Calculated properties

- monoclinic zirconium oxide, complex of a C atom occupying an O lattice site and a Ga atom occupying a Zr lattice site, charge -3, on the O site with 4 Zr at 2.15 to 2.27 Å: DFT-r2SCAN O Bader charge (mean of 2 atoms, 3.0 Å from defect centre) -1.32 e, Bader charge of one O atom 3.1 Å from the defect center -1.31 e, Bader charge of one O atom 3.3 Å from the defect center -1.31 e, partial charge q from Bader analysis of one O atom 3.5 Å away from the defect center, the lower in signed value of 2 types there -1.37 e, net Bader charge of one oxygen atom located 3.5 Å from the center of the defect, for the higher-valued of 2 kinds of site there -1.31 e, Bader charge of one O atom 3.7 Å from the defect center -1.37 e
- β-gallia [#12], complex of a Be atom occupying a Ga lattice site and a Cl atom occupying an O lattice site, charge +2, on the O site with 3 Ga at 1.84 to 1.94 Å and the Ga site with 4 O at 1.84 to 1.87 Å: DFT-r2SCAN (remark: the ground state's spin is unsure) O Bader charge (mean of 4 atoms, 4.0 Å from defect centre) -1.29 e, Bader charge of one Ga atom 4.0 Å from the defect center 1.90 e, Bader charge of one Ga atom 4.3 Å from the defect center 1.95 e
- amorphous HfO₂ sandwiched between TaN(001) electrodes with 4.8 additional O atoms/nm², O atom (bonded to 1 Hf at 1.98 Å and 3 Ta at 2.06 to 2.49 Å; 1.1 Å from the defect's centre; 1.2 Å outside the electrode's outer plane) at an N vacancy (0.3 Å outside the electrode's outer plane) in a stack: DFT-r2SCAN (remark: one small model of the interface; the stack has a lower, rebuilt form; includes a wider rearrangement of the stack; atoms move off their sites) ground-state Bader charge of O -1.30 e
- OH-terminated m-HfO₂(001) (7.6 bridging OH nm⁻²), surface O atom (bonded to 2 Hf, and to Ti of the adsorbate; 0.8 Å below the adsorbate-free surface's top heavy atom; one of 2 alike) beside the adsorbed product of the step O-H* + Ti(OiPr)4 → O-Ti(OiPr)3* + iPrOH, coverage 0.95 per nm²: r2SCAN on r2SCAN+rVV10 geometries (remark: the product may have lower forms) ground-state Bader charge of O -1.28 e, Q_Bader of O (final state, incl. core-hole charge) -0.79 e, range of initial-state O 1s core-level shifts among like atoms (max − min) 0.19 eV
- HfSiO₄ (hafnium orthosilicate) [#141], complex of a F atom occupying an O lattice site and a La atom occupying a Hf lattice site, charge 0, atom: O with 1 Si at 1.60 Å, 1 Hf at 2.15 Å and 1 La at 2.30 Å, 2.3 Å from the defect: DFT-r2SCAN ground-state Bader charge of O -1.49 e, shift in the QTAIM atomic charge of O from its value in the defect-free crystal -0.01 e
- hydroxylated hexagonal La₂O₃(0001) (10.0 OH/nm²), surface O atom (bonded to H and 2 La; accepting an H bond from O, donating an H bond to Cl; level with the adsorbate-free surface's top heavy atom) beside reacted SiHCl3 (split into Cl2HSi (on O) and Cl (on La)), coverage 0.83 per nm²: r2SCAN on r2SCAN+rVV10 geometries (remark: one of several forms of this termination; the surface is metastable, as it has a lower form; other products may be lower; a little less sure, as it converged slowly) Q_Bader of O (final state, incl. core-hole charge) -0.83 e
- bare, unpassivated (101) surface of the anatase polymorph of TiO₂, O atom (bonded to H and O, and to Ti of the surface; donating an H bond to O) of intact adsorbed H2O2, coverage 0.86 per nm²: r2SCAN on r2SCAN+rVV10 geometries ground-state Bader charge of O -0.70 e
- HfZrO4 [Pc], Ga on Hf's site next to Ga on Hf's site, polar orthorhombic phase, Hf and Zr in alternate (001) planes, charge -2: DFT-r2SCAN Bader charge of one O atom 1.1 Å from the defect center -1.31 e, Bader charge of one O atom 1.6 Å from the defect center -1.28 e, O Bader charge (mean of 2 atoms, 2.5 Å from defect centre) -1.33 e, Bader charge of one O atom 2.8 Å from the defect center -1.32 e, O Bader charge (mean of 3 atoms, 2.9 Å from defect centre) -1.33 e, Bader charge of one O atom 3.3 Å from the defect center -1.32 e
- OH- and H-passivated Si(100)-2×1 (one of each per dimer, OH lining one side of the row and H the other), surface O atom (bonded to H and Si, and to Nb of the adsorbate; donating an H bond to O; 0.1 Å below the adsorbate-free surface's top heavy atom) beside intact adsorbed NbCl5, coverage 0.85 per nm²: r2SCAN on r2SCAN+rVV10 geometries (remark: the surface is metastable, as it has a lower form) ground-state Bader charge of O -1.48 e, Q_Bader of O (final state, incl. core-hole charge) -0.98 e
- α-aluminium oxide [#167], complex of a Si atom occupying an Al lattice site and a Zr atom occupying an Al lattice site, charge -2: DFT-r2SCAN O Bader charge (mean of 3 atoms, 6.1 Å from defect centre) -1.65 e
- bare (0001)-oriented β-Si₃N₄ surface, O atom (bonded to C; O-C 1.14 Å; one of 2 alike) of intact adsorbed dicobalt hexacarbonyl tert-butylacetylene, coverage 0.67 per nm²: r2SCAN on r2SCAN+rVV10 geometries (remark: the surface is metastable, as it has a lower form; partly dissociated, with a bond stretched by over 18%; at best metastable, as a reacted form is lower; a bond of the surface opens; less sure, as electrons probably drifted into a level that the hole pulls down) Q_Bader of O (final state, incl. core-hole charge) -0.67 e, ΔN_Bader of the adsorbate (core-hole state minus ground state, overestimates charge transfer) 0.42
- rhombohedral LaAlO3 [R-3c], Hf on Al's site next to N on O's site, charge +2: DFT-r2SCAN Bader charge of one O atom 4.6 Å from the defect center -1.57 e, Bader charge of one O atom 5.6 Å from the defect center -1.55 e
- bare diamond(100) with an (2×1) reconstruction of symmetric dimers, O atom (in C2H3O2; bonded to C, and to C of the surface; one of 2 alike) of reacted acetic acid (split into C2H3O2 (on C) and H (on C)), coverage 0.99 per nm²: r2SCAN on r2SCAN+rVV10 geometries (remark: other products may be lower) ground-state Bader charge of O -0.99 e, Q_Bader of O (final state, incl. core-hole charge) -0.60 e, ΔN_Bader of the adsorbate (core-hole state minus ground state, overestimates charge transfer) 0.47, range of initial-state O 1s core-level shifts among like atoms (max − min) 0.26 eV
- amorphous InGaZnO₄ with 6.9 OH groups/nm², surface O atom (bonded to H, and to Zr of the adsorbate; accepting an H bond from O, donating an H bond to O; 1.5 Å below the adsorbate-free surface's top heavy atom) beside the adsorbed product of the step O-H* + O-Zr(NMe2)3* → (O)2Zr(NMe2)2* + HNMe2 (earlier: Zr(NMe2)4 binds at O-H and loses NMe2 as HNMe2), coverage 0.86 per nm²: r2SCAN on r2SCAN+rVV10 geometries (remark: one small patch, and a learned potential made the glass; the surface is metastable, as it has a lower form; the product may have lower forms) ground-state Bader charge of O -1.39 e, Q_Bader of O (final state, incl. core-hole charge) -0.88 e
- low-cristobalite SiO₂ (101) facet terminated by single silanols at 4.9/nm², O atom (in C3H9O5Si; bonded to C and Si; accepting an H bond from O; one of 2 alike) of the adsorbed product of the step O-SiMe(OMe)2* + O3 → O-Si(OMe)2(OOOMe)* (earlier: SiMe(OMe)3 binds at O-H and loses OMe as MeOH), coverage 0.61 per nm²: r2SCAN on r2SCAN+rVV10 geometries (remark: the product may have lower forms) ground-state Bader charge of O -1.40 e, Q_Bader of O (final state, incl. core-hole charge) -0.80 e, ΔN_Bader of the adsorbate (core-hole state minus ground state, overestimates charge transfer) 0.11, range of initial-state O 1s core-level shifts among like atoms (max − min) 0.10 eV
- MgO (magnesia), complex of an Al atom occupying a Mg lattice site and a F atom occupying an O lattice site, charge 0: DFT-r2SCAN O Bader charge (mean of 4 atoms, 3.6 Å from defect centre) -1.67 e, Bader charge of one Mg atom 5.5 Å from the defect center 1.67 e
- bare Ta(110), O atom (bonded to C, and to 3 Ta of the surface; one of 4 alike) of intact adsorbed Mo(CO)6, coverage 0.81 per nm²: r2SCAN on r2SCAN+rVV10 geometries ground-state Bader charge of O -1.21 e, Q_Bader of O (final state, incl. core-hole charge) -0.78 e, ΔN_Bader of the adsorbate (core-hole state minus ground state, overestimates charge transfer) 0.73
- (010)-oriented monoclinic HfO₂ between (110)-oriented tungsten electrodes with an additional 5.6 oxygen atoms per square nanometre, O atom (bonded to 1 Hf at 2.06 Å and 3 W at 2.08 to 2.19 Å; 2.9 Å from the defect's centre; 1.3 Å outside the electrode's outer plane) at C on O's site (1.5 Å outside the electrode's outer plane) in a stack: DFT-r2SCAN (remark: one small model of the interface) ground-state Bader charge of O -1.28 e
- 4H-carborundum, complex of an Al atom occupying a Si lattice site and an O atom occupying a C lattice site, 4H polytype, charge -1, on the Si site with 4 C at 1.88 to 1.89 Å and the C site with 4 Si at 1.88 to 1.90 Å, atom: O with 2 Si at 1.71 to 1.75 Å and 1 Al at 1.91 Å, part of the defect: DFT-r2SCAN ground-state Bader charge of O -1.74 e
- pristine copper (100) substrate, O atom (bonded to N, and to Cu of the surface) of intact adsorbed N2O, coverage 0.99 per nm²: r2SCAN on r2SCAN+rVV10 geometries (remark: at best metastable, as a reacted form is lower) ground-state Bader charge of O -0.64 e, Q_Bader of O (final state, incl. core-hole charge) -0.46 e, ΔN_Bader of the adsorbate (core-hole state minus ground state, overestimates charge transfer) 0.73
- cubic Y2O3 [Ia-3], Al on Y's site next to Ge on Y's site, charge +1, on the Y site with 6 O at 2.28 Å and the Y site with 6 O at 2.25 to 2.33 Å, atom: O with 1 Ge at 1.78 Å and 2 Y at 2.37 to 2.38 Å, 1.8 Å from the defect: DFT-r2SCAN ground-state Bader charge of O -1.36 e, shift in the QTAIM atomic charge of O from its value in the defect-free crystal 0.11 e
- hydroxylated wurtzite ZnO(0001), with 5.6 bridging OH per nm², O atom (bonded to C, and to Zn of the surface; O-C 1.30 Å, O-surface Zn 2.07 Å) of intact adsorbed Mo(CO)6, coverage 0.92 per nm²: r2SCAN on r2SCAN+rVV10 geometries (remark: the slab has an unscreened polarization field; a bond of the surface opens) ground-state Bader charge of O -1.29 e, Q_Bader of O (final state, incl. core-hole charge) -0.79 e, ΔN_Bader of the adsorbate (core-hole state minus ground state, overestimates charge transfer) 0.28
- single O atom inserted into amorphous W₆₄B₂₀N₁₆, in one cell, at the highest saddle of the easiest endless path, with nearby atoms W 1.93, W 1.98, W 2.10 Å away: DFT-r2SCAN (remark: a learned potential made the glass) Bader effective charge of O -1.16 e, approximate partial atomic volume of oxygen 10.6 Å3, largest shift in a host atom's position (one nitrogen atom) 0.56 Å
- OH- and H-passivated Ge(100)-2×1 (one of each per dimer, OH lining one side of the row and H the other), surface O atom (bonded to H, and to Zr of the adsorbate; donating an H bond to Cl; level with the adsorbate-free surface's top heavy atom) beside reacted ZrCl4 (split into Cl3HOZr (with OH from the slab, on O) and Cl (on Ge)), coverage 0.78 per nm²: r2SCAN on r2SCAN+rVV10 geometries (remark: other products may be lower) ground-state Bader charge of O -1.28 e, Q_Bader of O (final state, incl. core-hole charge) -0.82 e